formula, system, theory, remark, result
nitrided SiO2 layer on (001)-oriented Si, mean line of the regular Si atoms inside the amorphous SiO2 in a stack, HSE06 ΔSCF, one small model of the interface; the frozen core made Si's shifts 12% too large in test molecules; includes this model's interface dipole, core-level Si 2p binding-energy shift (relative to the mean line inside the Si) 4.03 eV
Si-I, "complex formed by a substitutional gold atom and a substitutional sulfur atom, charge -1, atom: Si with 3 Si at 2.32 to 2.34 Å and 1 Au at 2.34 Å, 2.3 Å from the defect", r2SCAN ΔSCF, such values missed their lab check; one k-point can split like atoms by about 0.3 eV; the frozen core may make Si's shifts 10 to 20% too large, core-level Si 2p binding-energy shift (relative to the perfect crystal) -1.04 eV; initial-state part of the Si 2p shift (relative to the perfect crystal) -1.00 eV; final-state (screening) part of the Si 2p shift (relative to the perfect crystal) -0.04 eV